Computed values

At the HSE06 ΔSCF on r²SCAN geometries level, Ga on Si's site next to interstitial Cu in α-quartz SiO2 [P3221] (charge 0, atom: Cu with 4 O at 1.98 to 2.41 Å, part of the defect) (remark: such values missed their lab check, which had only other elements) shows a ΔEB(Cu 2p) relative to Cu_i (q = +1) of -1.60 eV.

At the HSE06 ΔSCF on r²SCAN geometries level, a Si(Hf)-Cu(i) pair in monoclinic HfO2 (charge +1, atom: Cu with 5 O at 1.93 to 2.21 Å, 1 Si at 2.34 Å and 1 Hf at 2.80 Å, part of the defect) (remark: such values missed their lab check, which had only other elements) shows a Cu 2p BE shift referenced to the copper-on-hafnium defect with charge -3 of 2.57 eV.

At the PBEsol ΔSCF on r²SCAN geometries level, a Zn(Cu)-V(O) pair in cuprite (Cu2O) (charge +1, atom: Cu with 1 O at 1.93 Å, 2 Cu at 2.42 to 2.43 Å and 1 Zn at 2.48 Å, 1.5 Å from the defect) (remark: such values missed their lab check, which had only other elements) shows a Cu 2p core-level binding energy shift from the defect-free crystal of 0.71 eV.